DFT results

Ti(HN(CH3)2)(N(CH3)2)Cp(NH) adsorbed on N/Ti-terminated TiN(100); rev-vdW-DF2 (remark: some starts fell apart, so it may be short-lived); longest Ti–C bond in the adsorbed species 2.50 Å